DFT results

formula & method & remark & result \\
\hline
oxygen vacancy in amorphous indium–gallium–zinc oxide (In:Ga:Zn atomic ratio 10:1:1) & HSE06 (relaxed in HSE06) & a learned potential made the glass; not checked against measurements; the RPA puts such levels lower in energy; leaves out sites that trap nothing; some of its traps are shallow in r2SCAN, and may ionise in a larger cell & standard deviation over sites of the transition level (+2/0) 0.42 eV; standard deviation over sites of the transition level (+2/0, after any downhill hop at each charge) 0.31 eV; standard deviation over sites of the transition level (+2/0, with both charges kept at one site) 0.34 eV \\
H_i in a-InGaZnO4 & HSE06 (relaxed in HSE06) & a learned potential made the glass; not checked against measurements; the RPA puts such levels lower in energy; some of its traps are shallow in r2SCAN, and may ionise in a larger cell & standard deviation over sites of the transition level (+1/-1) 0.21 eV; standard deviation over sites of the transition level (+1/-1, after any downhill hop at each charge) 0.20 eV \\